Computed values

| formula | space group | system | method | remark | result |
|---|---|---|---|---|---|
| cubic Y2PdBi2 | Pn-3m | - | DFT-PBE | - | calculated density 8.03 g cm⁻³; ΔE vs. competing phases 137 meV per atom; cohesive energy 4.23 eV/atom; density of states at the Fermi level 0.20 per eV per atom |
| orthorhombic TiRhBe4 | Cmmm | - | DFT-r2SCAN | - | magnetic moment per atom 0.0 μ_B/atom |
| orthorhombic Li3CrO4 | Pmn21 | - | r2SCAN+U | - | maximum on-site magnetic moment 0.79 μ_B; magnetic polarization J 0.14 T; ferromagnetic stabilization energy relative to the lowest competing magnetic order 1 meV per magnetic atom |
| D019 MoRh3 | P63/mmc | - | DFT-r2SCAN | - | shear modulus 142 GPa; tensile modulus 367 GPa |
| monoclinic Pd3BrCl5 | Cm | - | r2SCAN+rVV10 | - | calculated density 4.50 g cm⁻³; ΔE vs. competing phases 41 meV per atom; cohesive energy 2.99 eV/atom |
| rhombohedral Ni2FeSbO6 | R3 | - | r2SCAN+U | - | calculated density 6.16 g cm⁻³ |
| triclinic Cu2Mn3F10 | P-1 | - | r2SCAN+U | - | calculated density 4.36 g cm⁻³; ΔE vs. competing phases 43 meV per atom |
| orthorhombic BaCdS2 | Pnma | - | DFT-r2SCAN | - | K_0 32 GPa |
| tetragonal Sr2MnGaO5 | P4/mmm | double counting: following, kelvin: 600 | PBEsol+DMFT at 600 K, paramagnetic | - | E_g (DMFT, paramagnetic) 2.8 eV; largest PM-state long-lived site magnetic moment along one axis calculated with DMFT 3.9 μ_B; largest DMFT instantaneous on-site magnetic moment (z component) 3.97 μ_B |
| TbRuGe | Pnma | - | DFT-PBE | 4f moments left out | magnetic moment per atom 0.0 μ_B/atom |
| orthorhombic Re2Ir | Pnma | - | DFT-r2SCAN | - | magnetic moment per atom 0.0 μ_B/atom |
| Cs2SrCl4 | I4/mmm | - | DFT-HSE06 | - | calculated band gap E_g 6.2 eV |
| orthorhombic TiV2H6 | Immm | - | DFT-r2SCAN | - | calculated density 4.27 g cm⁻³; ΔE vs. competing phases 12 meV per atom; cohesive energy 3.47 eV/atom; density of states at the Fermi level 0.43 per eV per atom |
| rhombohedral SrSnN2 | R-3m | - | DFT-r2SCAN | - | mean atomic volume 14 Å³/atom |
| orthorhombic RbScCl3 | Pnma | - | DFT-r2SCAN | - | ΔH_f -2.2 eV/atom |
| Cs2Pt | Pnma | - | r2SCAN+rVV10 | - | calculated density 6.77 g cm⁻³; cohesive energy 2.67 eV/atom |